Computed values

r²SCAN with half a core hole gives an O atom (neighbours Ga at 1.87 Å (which has 4 O), Ga at 1.99 Å (5 O), In at 2.06 Å (4 O); 3.91 Å from the defect) at an O vacancy (charge 0; the missing O was bonded to 3 Ga; nearest metals Ga at 1.4 Å, Ga at 1.9 Å, Ga at 2.3 Å, In at 3.4 Å and Ga at 3.7 Å) in amorphous indium-gallium oxide (1:1 In:Ga) (remark: such values missed their lab check; a learned potential made the glass) a chemical shift of the O K absorption edge onset vs. the same atom with the defect absent of -0.40 eV and a centre-of-gravity shift of the O K-edge absorption spectrum with respect to the same atom in the defect-free cell of 0.30 eV. DFT-r2SCAN predicts that a free-standing 2.84 nm thick (111) film of Al2Sc (space group Fd-3m) (25 atomic layers, both faces Al-terminated and cut 1.64 Å above the next Sc layer, 300 K, current along [10-1], by projection on atomic spheres) has a layer-resolved ballistic conductance fraction (layer 13 from the top, Al plane) of 1.9 %. PBEsol on HSE06 geometries gives Nb on Hf's site next to interstitial H in monoclinic HfO2 (space group P21/c) (charge +1, spin 1/2, about C1 symmetry, nucleus: O with 1 Nb at 2.15 Å and 3 Hf at 2.16 to 2.24 Å, 2.15 Å from the atom with the most spin) an a_iso(¹⁷O) of -0.41 MHz, an A_dip(¹⁷O) (A∥ = A_iso + 2A_dip) of -3.14 MHz, a ¹⁷O quadrupolar coupling constant CQ of 1.01 MHz and an atomic spin population (Voronoi partitioning) of 0.025 electrons. LAK on r²SCAN geometries gives Fd-3m Si_(1−x)Zn_x with x = 0.781% (3.9×10²⁰ substitutional Zn atoms per cm³) (non-SOC calculation, ordered array of neutral impurities, host at its undoped r2SCAN lattice constants) (remark: not checked against measurements; its carriers are neither clearly free nor bound; the valence band edge is ill-defined) a calculated mean energy of the minority-spin in-gap impurity band above the valence band maximum of 0.14 eV, a calculated low-energy edge of the spin-minority impurity band (IB) in the forbidden gap, measured from the VB top of -0.03 eV, a calculated minority-spin in-gap impurity band maximum above the valence band edge of 0.31 eV, an occupied fraction of the minority-spin impurity band in the gap of 33 %, an in-gap IB weight on Zn (minority spin, ↓) of 15 % and a projection of the spin-down (minority) in-gap impurity band onto the atoms adjacent to Zn of 26 %. r²SCAN+rVV10 predicts that trisilylamine adsorbed on Si(111), with one Cl on each top Si atom (coverage 0.87 per nm², intact) (remark: not checked against measurements) has a binding energy to the surface (negative if bound) of -0.34 eV. DFT-r2SCAN gives a Ga atom (bonded to 4 O; 3.98 Å from the defect) at an O vacancy (charge 0; the missing O was bonded to 3 Ga; nearest metals Ga at 1.2 Å, Ga at 1.7 Å, Ga at 2.6 Å, Ga at 3.1 Å and Ga at 3.1 Å) in amorphous gallium-zinc oxide (5:1 Ga:Zn) (remark: not checked against measurements; a learned potential made the glass; includes a lasting rearrangement of the glass; with the core hole its sign may differ) an initial-state ΔBE(Ga 1s) vs. the Ga mean in the defect-free film of -0.06 eV and a Ga 1s binding energy shift in the initial-state approximation, relative to the same atom without the defect of 0.10 eV. ωB97X-D3(BJ) gives the gas-phase Pt(CH3)2(CO)2 + CH3 → Pt(CH2)(CH3)(CO)2 + CH4 abstraction transition state (doublet PES) a magnitude of ν_imag of 1754 cm^-1, a Σq_Hirshfeld (atoms of reactant 1) of 0.02 e and a net unpaired spin population on the atoms from the first reactant of 0.48. DD-RSH-CAM predicts that an interstitial hydrogen atom (H_i) in sphalerite (zinc monosulfide) has a closest hydrogen–sulfur distance, charge state +1 of 1.34 Å and a closest hydrogen–zinc distance, charge state -1 of 1.84 Å. ωB97X-D3(BJ) gives the gas-phase abstraction SiF4 + GeH3 → SiF3 + GeH3F a new Ge–F bond length in the second product of 1.75 Å, a Mayer bond order (MBO) of the newly formed Ge–F bond in the second product of 0.92 and a Hirshfeld charge at the Ge center of the second product of 0.41 e. DFT-r2SCAN predicts that substitutional gallium on the carbon site (GaC) in 3C-carborundum (defect charge +1, spin magnetic moment 2 μB) (remark: rough, as its electronic state depends on the k-points) has a shortest Ga–Si interatomic distance of 2.15 Å, a Ga–Si stretching force constant for the nearest Si atom of 17.0 eV/Å², a 2nd to 4th shortest Ga–Si interatomic distance of 2.23 Å and a Ga–Si stretching force constant for the 2nd to 4th nearest Si atoms of 9.7 eV/Å². r²SCAN ΔSCF on r²SCAN+rVV10 geometries gives a surface O atom (bonded to Si, and to Si of the adsorbate; 0.4 Å below the adsorbate-free surface's top heavy atom) beside the adsorbed product of the step O-Si(OMe)3* + H2O → O-Si(OH)(OMe)2* + MeOH (earlier: Si(OMe)4 binds at O-H and loses OMe as MeOH) on amorphous SiO2 with 4.1 OH per nm² (coverage 0.69 per nm²) (remark: its lab check passed, but had no case like this; one small patch, and a learned potential made the glass; the surface is metastable, as it has a lower form; the product may have lower forms) a binding energy Eb of the oxygen 1s level with respect to the vacuum level of the surface without adsorbates (calibrated to one measured line) of 538.03 eV, a ΔBE(O 1s) vs. the substrate peak of -0.18 eV, an initial-state part of BE(O 1s) − BE(substrate O 1s) of -0.28 eV and a final-state relaxation term in BE(O 1s) − BE(substrate O 1s) of 0.10 eV. LAK on r²SCAN geometries gives an O atom (bonded to 2 In, 1 Ga and 1 Zn; 2.74 Å from the defect) at an O vacancy holding two H (charge 0; as two H on metals; the missing O was bonded to 3 In and 1 Zn; nearest metals In at 2.1 Å, In at 2.1 Å, Zn at 2.3 Å, In at 2.5 Å and Zn at 2.9 Å) in amorphous mixed oxide of indium, gallium and zinc in the atomic proportions 3:1:1 (remark: such values missed their lab check; a learned potential made the glass) a C_Q(¹⁷O) of -2.19 MHz.